## TaWMo2 (space group Cmm2)
MACE-MPA-0 (machine-learned potential) results
bulk modulus: 321 GPa

## NbReS4, sheet
DFT-PBE results
ionization energy: 5.7 eV